r2SCAN gives Ni1 P1 Y1 (P6₃/mmc) a density ρ of 5.88 g/cm³, an energy relative to competing phases of -54 meV/atom, a cohesive energy of 5.39 eV per atom and a DOS at the Fermi level of 0.53 per eV per atom.
r2SCAN predicts that B2 La1 Ru2 (Fddd) has a density ρ of 7.97 g/cm³, an energy relative to competing phases of -64 meV/atom, a cohesive energy of 6.37 eV per atom and a DOS at the Fermi level of 0.38 per eV per atom.
r2SCAN+rVV10 gives Ag3 Br11 Ca3 K2 (Cm) a density ρ of 4.21 g/cm³, an energy relative to competing phases of 20 meV/atom and a cohesive energy of 3.44 eV per atom.
r2SCAN+rVV10 predicts that F4 Mg1 Tl2 (I4/mmm) has a density ρ of 7.60 g/cm³, an energy relative to competing phases of -4 meV/atom and a cohesive energy of 4.20 eV per atom.
r2SCAN gives Bi1 Ca5 Pt2 (I4/mcm) a density ρ of 5.89 g/cm³, an energy relative to competing phases of 6 meV/atom, a cohesive energy of 3.93 eV per atom and a DOS at the Fermi level of 0.63 per eV per atom.
r2SCAN+rVV10 gives Ge1 Pt1 Yb1 (Pnma) a density ρ of 12.96 g/cm³, an energy relative to competing phases of 6 meV/atom, a cohesive energy of 5.26 eV per atom and a DOS at the Fermi level of 0.96 per eV per atom.
r2SCAN predicts that La2 Mg1 Ni2 (P4/mbm) has a density ρ of 6.15 g/cm³, an energy relative to competing phases of -6 meV/atom, a cohesive energy of 4.02 eV per atom and a DOS at the Fermi level of 0.71 per eV per atom.
r2SCAN gives As1 Ca1 Si5 Zn1 (P3̄m1) a density ρ of 3.20 g/cm³, an energy relative to competing phases of 78 meV/atom and a cohesive energy of 4.01 eV per atom.
r2SCAN gives Au1 Ba1 Bi1 (F4̄3m) a density ρ of 8.92 g/cm³, an energy relative to competing phases of 162 meV/atom, a cohesive energy of 3.35 eV per atom and a DOS at the Fermi level of 0.02 per eV per atom.
As measured, YScO3 (Pnma) has a density of 4.931 g/cm³ (perovskite, from unit-cell volume). r2SCAN gives YScO3 (Pnma) a density ρ of 4.93 g/cm³, an energy relative to competing phases of 15 meV/atom and a cohesive energy of 7.19 eV per atom.
r2SCAN+rVV10 gives Ag1 Pb3 Se4 (I4/mcm) a density ρ of 7.99 g/cm³, an energy relative to competing phases of 56 meV/atom, a cohesive energy of 3.38 eV per atom and a DOS at the Fermi level of 0.40 per eV per atom.
PBE predicts that YZrOs4 (P-3m1) has a density ρ of 14.87 g/cm³, an energy relative to competing phases of 8 meV/atom, a cohesive energy of 7.67 eV per atom and a DOS at the Fermi level of 0.92 per eV per atom.
r2SCAN predicts that cubic Th3P4-type titanium(IV) nitride has a density ρ of 5.18 g/cm³ and a cohesive energy of 6.22 eV per atom.
PBE gives osmium monoboride (P6₃/mmc) a density ρ of 15.93 g/cm³, an energy relative to competing phases of 329 meV/atom, a cohesive energy of 7.23 eV per atom and a DOS at the Fermi level of 0.54 per eV per atom.
r2SCAN+rVV10 predicts that La1 O1 Pb1 Se2 (P4/nmm) has a density ρ of 6.94 g/cm³, a cohesive energy of 4.99 eV per atom and a DOS at the Fermi level of 0.322 per eV per atom.
r2SCAN predicts that La6Ni8H (C2) (no spin) has a density ρ of 7.09 g/cm³, a cohesive energy of 4.49 eV per atom and a DOS at the Fermi level of 0.859 per eV per atom.